1. reaction Ni(Cp)* → Ni(cyclo[CCHCHCHCH])* + H* on Al/Ni-terminated NiAl(110) precovered with 3.2 I per nm², 0.94 nm² cell: RPBE//rev-vdW-DF2 (remark: the barrier may be too high, as the path starts above the reactants' lowest state) activation barrier relative to the adsorbed reactant 2.21 eV, Ea of the reverse step, with the products adsorbed apart as the reference 0.70 eV
2. initially unpassivated, dimerized germanium (100) in the buckled p(2×2) structure, after adsorbing 1.6 fluorine atoms per nm², removal of one surface atom as GeF2(g), 1.28 nm² cell: rev-vdW-DF2//r²SCAN+rVV10 (remark: not checked against measurements; an upper bound) ΔE_removal at the most favorable site found, with any ligands drawn from the surface 2.33 eV
3. clean (110) surface of RuAl, F atom (bonded to Al and Ru of the surface) of reacted SiF4 (split into F3Si (on Ru) and F (on Al and Ru)), coverage 1.00 per nm²: r²SCAN+rVV10 (remark: other products may be lower) distance from adsorbate F to the bonded surface Al atom 1.77 Å, distance from adsorbate F to the bonded surface Ru atom 2.37 Å, vertical position with respect to the top non-H surface atom prior to adsorption 1.4 Å
4. gaseous Zr(CH2Ph)Cl3, name: (benzyl)trichlorozirconium: binary-encounter-Bethe (BEB) theory on Hartree-Fock orbitals with an ωB97M-V threshold (remark: not checked against measurements; Hartree-Fock's electronic state may differ from DFT's) total EI cross section (10 eV) 0.283 Å², total EI cross section (12 eV) 0.995 Å², total EI cross section (15 eV) 3.74 Å², total EI cross section (20 eV) 9.86 Å², total EI cross section (30 eV) 18.4 Å², total EI cross section (50 eV) 25.6 Å²
5. native oxide of molybdenum, modeled as amorphous MoO₃ with 4.1 OH per nm², butylphosphonic acid adsorbed, 1.46 nm² cell: rev-vdW-DF2//r²SCAN+rVV10 (remark: not checked against measurements; one patch of a glass that a learned potential made) E_ads of the molecule (negative = bound) -1.67 eV
6. solid ZnF₂ (space group P42/mnm), etch reaction ZnF2(s) + C2H6(g) → ZnF(C2H5)(g) + HF(g): RPBE//r²SCAN+rVV10 (remark: only r2SCAN+rVV10 has a lab check's verdict) overall reaction energy, normalized per atom removed 1.95 eV
7. the gas-phase reaction AsH2(hmds) → AsH + SiMe3(NHSiMe3), hmds: bis(trimethylsilyl)amido: CCSD(T)//PBE0-D3(BJ) (remark: not checked against measurements; the products need a change of spin) single-step barrier height in enthalpy at 298 K 179.6 kJ mol⁻¹
8. amorphous In-Zn oxide (In:Zn = 1:3), O atom (neighbours Zn at 1.96 Å (which has 3 O), Zn at 1.98 Å (4 O), Zn at 2.05 Å (4 O), Zn at 2.18 Å (4 O); 2.46 Å from the defect) at an O vacancy (charge +1; the missing O was bonded to 4 Zn; nearest metals Zn at 1.9 Å, Zn at 2.1 Å, Zn at 2.3 Å, Zn at 2.4 Å and Zn at 3.4 Å): LAK on r²SCAN geometries (remark: not checked against measurements; a learned potential made the glass; the structure isn't a minimum in HSE06; it may ionize in a larger cell; this form is never the stable one in HSE06) ¹⁷O Fermi contact term -70.3 MHz, ¹⁷O HFC tensor principal value of least magnitude -62.7 MHz, ¹⁷O hyperfine coupling Ayy (intermediate-magnitude principal value) -63.0 MHz, ¹⁷O hyperfine coupling Azz (largest-magnitude principal value) -85.1 MHz
9. hydrogen-terminated silicon (110) surface with one H atom on each topmost Si, reaction PH2(tBu) → PH(tBu)* + H* (opening one of the surface's Si-Si bonds; PH2(tBu) = (tert-butyl)phosphine), 1.25 nm² cell: HSE06-D3(BJ)//r²SCAN+rVV10 (remark: r2SCAN+rVV10 missed its lab check on barriers) ΔE‡ (from the adsorbed state) 1.49 eV, saddle-point energy relative to the isolated reactants 1.10 eV
10. solid ScF₃ (space group Pm-3m), etch reaction ScF3(s) + HBr(g) → ScF2Br(g) + HF(g): RPBE//r²SCAN+rVV10 (remark: only r2SCAN+rVV10 has a lab check's verdict) overall reaction energy, normalized per atom removed 2.59 eV
11. Zr(NEtMe)4 adsorbed on bare AlN(10-10), coverage 0.59 per nm², intact: HSE06-D3//r²SCAN+rVV10 (remark: not checked against measurements; partly dissociated, with a bond stretched by over 18%) E_ads (negative for stable adsorption) -6.45 eV
12. gas-phase reaction MoOI4 → MoI4 + O: a collision-limit estimate on r²SCAN-D4//PBE0-D3(BJ) with Lindemann falloff (remark: not checked against measurements) log10 of the upper-bound rate coefficient in s⁻¹ (300 °C, 100 Pa N₂ buffer gas) -26.5
13. monoclinic hafnium dioxide, Mo substitutional on Hf (Mo_Hf), net spin 1 μB at charge +1 and 2 μB at charge 0: hybrid DFT (HSE06) (remark: such energies were too low in their lab check) vertical luminescence energy for conduction-band electron capture, initial defect charge +1 2.06 eV, vertical defect-to-conduction-band transition energy, initial charge 0 4.09 eV
14. amorphous InGaZnO4 of low density (5.24 g/cm³), O atom (bonded to 2 In and 2 Zn; 2.63 Å from the defect) at interstitial H (charge +1; as a hydroxyl; nearest metals Zn at 2.4 Å, Zn at 2.4 Å, In at 2.7 Å, In at 2.7 Å and In at 2.7 Å): DFT (r2SCAN) (remark: not checked against measurements; a learned potential made the glass; without the cell's charged background, about 0.2 eV higher per unit of positive charge; with the core hole its sign may differ) initial-state ΔBE(O 1s) vs. the O mean in the defect-free film -0.15 eV, initial-state chemical shift of the O 1s XPS binding energy from the same atom's defect-free value 0.30 eV
15. hydroxylated monoclinic ZrO2(-111), with 4.5 bridging OH per nm², HfCl4 adsorbed on a full inhibitor layer of (dimethylamino)trimethylsilane (bound by SiMe3(NMe2) + H* → SiC3H9* + C2H7N; 3.0 per nm²), 1.33 nm² cell, gas at 10 Pa: transition-state theory on optB88-vdW//r²SCAN+rVV10 (remark: not checked against measurements; with estimated vibrations) log10 θeq of the intact molecule at 250 °C, neglecting reactions -9.0
16. Y₂O₃(111) (bixbyite, clean surface), reacted MoO2Cl2 (split into ClMoO2 (on O and Y) and Cl (on Y)), coverage 0.52 per nm²: r²SCAN on r²SCAN+rVV10 geometries (remark: other products may be lower) adsorbate-induced vacuum level shift relative to the adsorbate-free surface 0.90 eV